Computed values

[DFT-HSE06] GaSiO3 (space group P21), temperature: 300: lattice thermal conductivity in HSE06 at 300 K in the best direction = 4.26 W/(m K), mean lattice thermal conductivity with one isotope of each element at 300 K by the Boltzmann equation in HSE06 = 3.59 W/(m K), share of the heat-carrying phonons' scattering that is by four-phonon collisions at 300 K by the Boltzmann equation in HSE06 = 26.5 %, free path beyond which half of the heat is carried at 300 K by the Boltzmann equation in HSE06 = 30.8 nm, lattice thermal conductivity along a at 300 K by the Boltzmann equation in HSE06 = 3.40 W/(m K), lattice thermal conductivity along b at 300 K by the Boltzmann equation in HSE06 = 4.26 W/(m K)
[Boltzmann equation in r2SCAN+U] wolframite-type MnMoO4 (space group P2/c) (remark: without scattering by spins): ratio of the best direction's lattice thermal conductivity to the worst's at 300 K by the Boltzmann equation in r2SCAN+U = 2.62, lattice thermal conductivity in its worst direction at 300 K by the Boltzmann equation in r2SCAN+U = 2.72 W/(m K), mean lattice thermal conductivity at 300 K by the Boltzmann equation in r2SCAN+U = 4.76 W/(m K)